Simulation summary

## spinel Cu2GeO4 (I4_1/amd)
r2SCAN+U results
remark: without scattering by spins
lattice thermal conductivity along a at 300 K by the Boltzmann equation in r2SCAN+U: 25.30 W/(m K)
lattice thermal conductivity along b at 300 K by the Boltzmann equation in r2SCAN+U: 25.30 W/(m K)
lattice thermal conductivity along c at 300 K by the Boltzmann equation in r2SCAN+U: 6.60 W/(m K)
lattice thermal conductivity in its best direction at 300 K by the Boltzmann equation in r2SCAN+U: 25.30 W/(m K)
mean lattice thermal conductivity with one isotope of each element at 300 K by the Boltzmann equation in r2SCAN+U: 19.42 W/(m K)

## CuZn2(AsO4)2 (P-1)
r2SCAN+U results
remark: without scattering by spins
lattice thermal conductivity along a at 300 K by the Boltzmann equation in r2SCAN+U: 7.33 W/(m K)
lattice thermal conductivity along b at 300 K by the Boltzmann equation in r2SCAN+U: 6.09 W/(m K)
lattice thermal conductivity along c at 300 K by the Boltzmann equation in r2SCAN+U: 4.54 W/(m K)
lattice thermal conductivity in its best direction at 300 K by the Boltzmann equation in r2SCAN+U: 7.63 W/(m K)
mean lattice thermal conductivity with one isotope of each element at 300 K by the Boltzmann equation in r2SCAN+U: 5.86 W/(m K)

## Mn3WO6 (R-3)
r2SCAN+U results
remark: without scattering by spins
lattice thermal conductivity along a at 300 K by the Boltzmann equation in r2SCAN+U: 2.15 W/(m K)
lattice thermal conductivity along b at 300 K by the Boltzmann equation in r2SCAN+U: 2.15 W/(m K)
lattice thermal conductivity along c at 300 K by the Boltzmann equation in r2SCAN+U: 1.86 W/(m K)
lattice thermal conductivity in its best direction at 300 K by the Boltzmann equation in r2SCAN+U: 2.15 W/(m K)
mean lattice thermal conductivity with one isotope of each element at 300 K by the Boltzmann equation in r2SCAN+U: 2.05 W/(m K)

## Mg2MnNb2O8 (C2/c)
r2SCAN+U results
remark: without scattering by spins
lattice thermal conductivity along a at 300 K by the Boltzmann equation in r2SCAN+U: 4.10 W/(m K)
lattice thermal conductivity along b at 300 K by the Boltzmann equation in r2SCAN+U: 4.31 W/(m K)
lattice thermal conductivity along c at 300 K by the Boltzmann equation in r2SCAN+U: 6.09 W/(m K)
lattice thermal conductivity in its best direction at 300 K by the Boltzmann equation in r2SCAN+U: 6.16 W/(m K)
mean lattice thermal conductivity with one isotope of each element at 300 K by the Boltzmann equation in r2SCAN+U: 4.84 W/(m K)

## WMo2O6 (P4_2/mnm)
r2SCAN+U results
remark: without scattering by spins
lattice thermal conductivity along a at 300 K by the Boltzmann equation in r2SCAN+U: 26.79 W/(m K)
lattice thermal conductivity along b at 300 K by the Boltzmann equation in r2SCAN+U: 26.79 W/(m K)
lattice thermal conductivity along c at 300 K by the Boltzmann equation in r2SCAN+U: 24.01 W/(m K)
lattice thermal conductivity in its best direction at 300 K by the Boltzmann equation in r2SCAN+U: 26.79 W/(m K)
mean lattice thermal conductivity with one isotope of each element at 300 K by the Boltzmann equation in r2SCAN+U: 26.63 W/(m K)

## SrV2(AsO4)2F2 (P1)
r2SCAN+U results
remark: without scattering by spins
lattice thermal conductivity along a at 300 K by the Boltzmann equation in r2SCAN+U: 3.78 W/(m K)
lattice thermal conductivity along b at 300 K by the Boltzmann equation in r2SCAN+U: 3.12 W/(m K)
lattice thermal conductivity along c at 300 K by the Boltzmann equation in r2SCAN+U: 3.29 W/(m K)
lattice thermal conductivity in its best direction at 300 K by the Boltzmann equation in r2SCAN+U: 3.89 W/(m K)
mean lattice thermal conductivity with one isotope of each element at 300 K by the Boltzmann equation in r2SCAN+U: 3.26 W/(m K)

## alpha-quartz beryllium fluoride (P3_121)
r2SCAN+U results
lattice thermal conductivity along a at 300 K by the Boltzmann equation in r2SCAN+U: 2.36 W/(m K)
lattice thermal conductivity along b at 300 K by the Boltzmann equation in r2SCAN+U: 2.36 W/(m K)
lattice thermal conductivity along c at 300 K by the Boltzmann equation in r2SCAN+U: 3.57 W/(m K)
lattice thermal conductivity in its best direction at 300 K by the Boltzmann equation in r2SCAN+U: 3.57 W/(m K)
free path beyond which half of the heat is carried at 300 K by the Boltzmann equation in r2SCAN+U: 2.4 nm
mean lattice thermal conductivity with one isotope of each element at 300 K by the Boltzmann equation in r2SCAN+U: 2.77 W/(m K)

## NiSeO4 (Cmcm)
r2SCAN+U results
remark: without scattering by spins
lattice thermal conductivity along a at 300 K by the Boltzmann equation in r2SCAN+U: 13.26 W/(m K)
lattice thermal conductivity along b at 300 K by the Boltzmann equation in r2SCAN+U: 10.05 W/(m K)
lattice thermal conductivity along c at 300 K by the Boltzmann equation in r2SCAN+U: 9.27 W/(m K)
lattice thermal conductivity in its best direction at 300 K by the Boltzmann equation in r2SCAN+U: 13.26 W/(m K)
mean lattice thermal conductivity with one isotope of each element at 300 K by the Boltzmann equation in r2SCAN+U: 11.04 W/(m K)

## NaMnSi2O6 (C2/c)
r2SCAN+U results
remark: without scattering by spins
lattice thermal conductivity along a at 300 K by the Boltzmann equation in r2SCAN+U: 6.98 W/(m K)
lattice thermal conductivity along b at 300 K by the Boltzmann equation in r2SCAN+U: 7.29 W/(m K)
lattice thermal conductivity along c at 300 K by the Boltzmann equation in r2SCAN+U: 10.19 W/(m K)
lattice thermal conductivity in its best direction at 300 K by the Boltzmann equation in r2SCAN+U: 10.27 W/(m K)
mean lattice thermal conductivity with one isotope of each element at 300 K by the Boltzmann equation in r2SCAN+U: 7.99 W/(m K)

## strontium copper tungstate (I4/m)
r2SCAN+U results
remark: without scattering by spins
lattice thermal conductivity along a at 300 K by the Boltzmann equation in r2SCAN+U: 2.63 W/(m K)
lattice thermal conductivity along b at 300 K by the Boltzmann equation in r2SCAN+U: 2.63 W/(m K)
lattice thermal conductivity along c at 300 K by the Boltzmann equation in r2SCAN+U: 2.39 W/(m K)
lattice thermal conductivity in its best direction at 300 K by the Boltzmann equation in r2SCAN+U: 2.63 W/(m K)
mean lattice thermal conductivity with one isotope of each element at 300 K by the Boltzmann equation in r2SCAN+U: 2.56 W/(m K)

## Li4Sn5O12 (C2/c)
r2SCAN+U results
lattice thermal conductivity along a at 300 K by the Boltzmann equation in r2SCAN+U: 6.16 W/(m K)
lattice thermal conductivity along b at 300 K by the Boltzmann equation in r2SCAN+U: 5.01 W/(m K)
lattice thermal conductivity along c at 300 K by the Boltzmann equation in r2SCAN+U: 3.83 W/(m K)
lattice thermal conductivity in its best direction at 300 K by the Boltzmann equation in r2SCAN+U: 6.68 W/(m K)
free path beyond which half of the heat is carried at 300 K by the Boltzmann equation in r2SCAN+U: 36.6 nm
mean lattice thermal conductivity with one isotope of each element at 300 K by the Boltzmann equation in r2SCAN+U: 5.24 W/(m K)

## sarcopside Fe3(PO4)2 (P21/c)
r2SCAN+U results
remark: without scattering by spins
lattice thermal conductivity along a at 300 K by the Boltzmann equation in r2SCAN+U: 4.56 W/(m K)
lattice thermal conductivity along b at 300 K by the Boltzmann equation in r2SCAN+U: 5.03 W/(m K)
lattice thermal conductivity along c at 300 K by the Boltzmann equation in r2SCAN+U: 4.03 W/(m K)
lattice thermal conductivity in its best direction at 300 K by the Boltzmann equation in r2SCAN+U: 5.13 W/(m K)
mean lattice thermal conductivity with one isotope of each element at 300 K by the Boltzmann equation in r2SCAN+U: 4.54 W/(m K)